r2SCAN meta-GGA run on InAl3As4 (space group P-43m), Pd on In's site, an ordered alloy finished: distance from the Pd atom to its nearest neighbour, As (charge +2) = 2.46 Å, displacement of the Pd atom from the lattice site (charge +2) = 0.05 Å, distance from the Pd atom to its nearest neighbour, As (charge -2) = 2.47 Å, displacement of the Pd atom from the lattice site (charge -2) = 0.01 Å, distance from the Pd atom to its nearest neighbour, As (charge -3) = 2.45 Å, displacement of the Pd atom from the lattice site (charge -3) = 0.01 Å